DFT results

## Mg2NiIr5B2 (magnesium nickel iridium boride) (P4/mbm)
r²SCAN results
3d-projected electron count per Ni site in the occupied bands: 8.6
occupied Ni 3d band centre relative to E_F: -2.25 eV
5d-projected electron count per Ir site in the occupied bands: 8.1
occupied Ir 5d band centre relative to E_F: -3.23 eV
2p-projected electron count per B site in the occupied bands: 2.7
occupied B 2p band centre relative to E_F: -5.35 eV

## Cs3RbNp2Te6 (cesium rubidium neptunium telluride) (C2/m)
r2SCAN+rVV10 results
5p-projected electron count per Cs site in the occupied bands: 6.0
mean energy of the filled cesium 5p states measured from the valence band edge: -8.64 eV
4p-projected electron count per Rb site in the occupied bands: 6.0
mean energy of the filled rubidium 4p states measured from the valence band edge: -10.55 eV
6d-projected electron count per Np site in the occupied bands: 2.3
5f-projected electron count per Np site in the occupied bands: 4.0

## Ba2CaSnS4 (barium calcium tin sulfide) (P2/m)
r2SCAN+rVV10 results
5p-projected electron count per Ba site in the occupied bands: 6.0
mean energy of the filled barium 5p states measured from the valence band edge: -12.70 eV
5s-projected electron count per Sn site in the occupied bands: 1.9
mean energy of the filled tin 5s states measured from the valence band edge: -5.13 eV
5p-projected electron count per Sn site in the occupied bands: 1.6
3p-projected electron count per S site in the occupied bands: 5.2

## Na2ZnInF8 (sodium zinc indium fluoride) (P2/m)
r²SCAN results
3d-projected electron count per Zn site in the occupied bands: 9.7
mean energy of the filled zinc 3d states measured from the valence band edge: -4.44 eV
5s-projected electron count per In site in the occupied bands: 0.4
mean energy of the filled indium 5s states measured from the valence band edge: -3.72 eV
5p-projected electron count per In site in the occupied bands: 0.5
mean energy of the filled indium 5p states measured from the valence band edge: -2.10 eV

## ZrPdGa5 (P4/mmm)
r²SCAN results
4d-projected electron count per Zr site in the occupied bands: 3.3
occupied Zr 4d band centre relative to E_F: -3.00 eV
4d-projected electron count per Pd site in the occupied bands: 9.2
occupied Pd 4d band centre relative to E_F: -4.65 eV
4s-projected electron count per Ga site in the occupied bands: 1.1
occupied Ga 4s band centre relative to E_F: -7.00 eV

## CdMnH2F8 (C2/m)
r2SCAN+U+rVV10 results
2p-projected electron count per F site in the occupied bands: 5.6
mean energy of the filled fluorine 2p states measured from the valence band edge: -2.34 eV

## MgV5O10 (magnesium vanadium oxide) (P1)
r2SCAN+U results
3d-projected electron count per V site in the occupied bands: 3.0
mean energy of the filled vanadium 3d states measured from the valence band edge: -3.54 eV
2p-projected electron count per O site in the occupied bands: 5.0
mean energy of the filled oxygen 2p states measured from the valence band edge: -4.59 eV

## intermetallic LuFe6Sn6 (P6/mmm)
r²SCAN results
5s-projected electron count per Sn site in the occupied bands: 1.4
occupied Sn 5s band centre relative to E_F: -8.13 eV
5p-projected electron count per Sn site in the occupied bands: 2.9
occupied Sn 5p band centre relative to E_F: -3.89 eV

## CuInW2O8 (copper indium tungsten oxide) (C2/c)
r²SCAN results
3d-projected electron count per Cu site in the occupied bands: 9.6
mean energy of the filled copper 3d states measured from the valence band edge: -0.82 eV
5s-projected electron count per In site in the occupied bands: 0.5
mean energy of the filled indium 5s states measured from the valence band edge: -7.94 eV
5p-projected electron count per In site in the occupied bands: 0.7
mean energy of the filled indium 5p states measured from the valence band edge: -6.55 eV

## CsTmZnTe3 (Cmcm)
r2SCAN+rVV10 results
5p-projected electron count per Cs site in the occupied bands: 6.0
mean energy of the filled cesium 5p states measured from the valence band edge: -8.64 eV
5d-projected electron count per Tm site in the occupied bands: 1.9
3d-projected electron count per Zn site in the occupied bands: 10
mean energy of the filled zinc 3d states measured from the valence band edge: -7.00 eV
5s-projected electron count per Te site in the occupied bands: 1.8

## Hg(AsF6)Cl (C2)
r²SCAN results
5d-projected electron count per Hg site in the occupied bands: 9.9
mean energy of the filled mercury 5d states measured from the valence band edge: -4.43 eV
4s-projected electron count per As site in the occupied bands: 0.6
mean energy of the filled arsenic 4s states measured from the valence band edge: -9.46 eV
4p-projected electron count per As site in the occupied bands: 0.9
mean energy of the filled arsenic 4p states measured from the valence band edge: -5.67 eV

## CaAgSi (calcium silver silicide) (P-6m2)
r²SCAN results
4d-projected electron count per Ag site in the occupied bands: 9.8
occupied Ag 4d band centre relative to E_F: -5.07 eV
3p-projected electron count per Si site in the occupied bands: 3.7
occupied Si 3p band centre relative to E_F: -2.09 eV

## intermetallic Pu2Pd2In (P4/mbm)
r²SCAN results
6d-projected electron count per Pu site in the occupied bands: 2.2
occupied Pu 6d band centre relative to E_F: -2.66 eV
5f-projected electron count per Pu site in the occupied bands: 5.4
occupied Pu 5f band centre relative to E_F: -1.03 eV
4d-projected electron count per Pd site in the occupied bands: 9.2
occupied Pd 4d band centre relative to E_F: -3.56 eV

## Ba4ONF2 (P2/m)
r²SCAN results
5p-projected electron count per Ba site in the occupied bands: 5.9
occupied Ba 5p band centre relative to E_F: -14.36 eV
2p-projected electron count per O site in the occupied bands: 5.3
occupied O 2p band centre relative to E_F: -4.23 eV
2p-projected electron count per N site in the occupied bands: 4.7
occupied N 2p band centre relative to E_F: -2.20 eV

## intermetallic Ba3AlSn3 (C2/m)
r²SCAN results
5p-projected electron count per Ba site in the occupied bands: 6.0
occupied Ba 5p band centre relative to E_F: -14.17 eV
3p-projected electron count per Al site in the occupied bands: 2.3
occupied Al 3p band centre relative to E_F: -3.09 eV
5s-projected electron count per Sn site in the occupied bands: 1.6
occupied Sn 5s band centre relative to E_F: -7.14 eV

## Ag3CrO4Cl (P4/nmm)
r²SCAN results
2p-projected electron count per O site in the occupied bands: 4.8
mean energy of the filled oxygen 2p states measured from the valence band edge: -3.73 eV

## intermetallic NdCu4Al8 (I4/mmm)
r²SCAN results
5d-projected electron count per Nd site in the occupied bands: 2.8
occupied Nd 5d band centre relative to E_F: -2.86 eV
3d-projected electron count per Cu site in the occupied bands: 9.7
occupied Cu 3d band centre relative to E_F: -4.32 eV
3p-projected electron count per Al site in the occupied bands: 2.3
occupied Al 3p band centre relative to E_F: -4.34 eV

## Li2PaUN4 (lithium protactinium uranium nitride) (I-4m2)
r²SCAN results
5f-projected electron count per U site in the occupied bands: 2.6
mean energy of the filled uranium 5f states measured from the valence band edge: -1.89 eV
2p-projected electron count per N site in the occupied bands: 3.9
mean energy of the filled nitrogen 2p states measured from the valence band edge: -3.40 eV

## LaEuTe4 (lanthanum europium telluride) (P4mm)
r2SCAN+rVV10 results
5d-projected electron count per La site in the occupied bands: 2.0
4f-projected electron count per La site in the occupied bands: 0.2
occupied La 4f band centre relative to E_F: -1.55 eV
5d-projected electron count per Eu site in the occupied bands: 1.7
4f-projected electron count per Eu site in the occupied bands: 6.7
occupied Eu 4f band centre relative to E_F: -0.27 eV

## CrFe14Ga (Cmmm)
r²SCAN results
4p-projected electron count per Ga site in the occupied bands: 2.9
occupied Ga 4p band centre relative to E_F: -3.99 eV

## NaLiMgCl4 (sodium lithium magnesium chloride) (Imma)
r²SCAN results
3p-projected electron count per Cl site in the occupied bands: 5.8
mean energy of the filled chlorine 3p states measured from the valence band edge: -1.20 eV

## Fr2O2 (Immm)
r2SCAN+rVV10 results
2p-projected electron count per O site in the occupied bands: 4.7
mean energy of the filled oxygen 2p states measured from the valence band edge: -2.82 eV

## Rb5AuSb2 (rubidium gold antimonide) (R-3m)
r2SCAN+rVV10 results
4p-projected electron count per Rb site in the occupied bands: 6.0
mean energy of the filled rubidium 4p states measured from the valence band edge: -12.38 eV
5d-projected electron count per Au site in the occupied bands: 9.8
mean energy of the filled gold 5d states measured from the valence band edge: -3.73 eV
5s-projected electron count per Sb site in the occupied bands: 1.8
mean energy of the filled antimony 5s states measured from the valence band edge: -8.09 eV

## CoPdAs4 (cobalt palladium arsenide) (P2/m)
r²SCAN results
4p-projected electron count per As site in the occupied bands: 3.4
occupied As 4p band centre relative to E_F: -3.54 eV

## NiPtGe2 (nickel platinum germanide) (Pmn21)
r²SCAN results
4p-projected electron count per Ge site in the occupied bands: 2.8
occupied Ge 4p band centre relative to E_F: -4.42 eV

## C8H14N2O2 (P-1)
r2SCAN+rVV10 results
2p-projected electron count per N site in the occupied bands: 2.9
mean energy of the filled nitrogen 2p states measured from the valence band edge: -5.50 eV

## ScAlIrO6 (scandium aluminum iridium oxide) (P-31c)
r²SCAN results
3d-projected electron count per Sc site in the occupied bands: 1.1
mean energy of the filled scandium 3d states measured from the valence band edge: -3.50 eV
3p-projected electron count per Al site in the occupied bands: 0.6
mean energy of the filled aluminum 3p states measured from the valence band edge: -4.67 eV
5d-projected electron count per Ir site in the occupied bands: 6.1
mean energy of the filled iridium 5d states measured from the valence band edge: -4.88 eV

## BaAgCu2F8 (barium silver copper fluoride) (I-4)
r2SCAN+U results
4d-projected electron count per Ag site in the occupied bands: 9.6
occupied Ag 4d band centre relative to E_F: -1.78 eV
5p-projected electron count per Ba site in the occupied bands: 6.0
occupied Ba 5p band centre relative to E_F: -10.42 eV
3d-projected electron count per Cu site in the occupied bands: 9.1
occupied Cu 3d band centre relative to E_F: -3.61 eV

## La3P2Te (Immm)
r2SCAN+rVV10 results
5d-projected electron count per La site in the occupied bands: 2.0
4f-projected electron count per La site in the occupied bands: 0.2
occupied La 4f band centre relative to E_F: -2.25 eV
3p-projected electron count per P site in the occupied bands: 3.8
occupied P 3p band centre relative to E_F: -2.44 eV
5s-projected electron count per Te site in the occupied bands: 1.5

## Sc11Mg13 (Cmmm)
r²SCAN results
3d-projected electron count per Sc site in the occupied bands: 2.1
occupied Sc 3d band centre relative to E_F: -0.90 eV

## Li2CuP (lithium copper phosphide) (P63/mmc)
r²SCAN results
3d-projected electron count per Cu site in the occupied bands: 9.8
occupied Cu 3d band centre relative to E_F: -3.49 eV
3p-projected electron count per P site in the occupied bands: 4.7
occupied P 3p band centre relative to E_F: -3.75 eV

## Sr3BiSe4 (strontium bismuth selenide) (I4/mmm)
r2SCAN+rVV10 results
6s-projected electron count per Bi site in the occupied bands: 2.0
occupied Bi 6s band centre relative to E_F: -11.53 eV
6p-projected electron count per Bi site in the occupied bands: 2.7
4p-projected electron count per Se site in the occupied bands: 5.2
occupied Se 4p band centre relative to E_F: -3.70 eV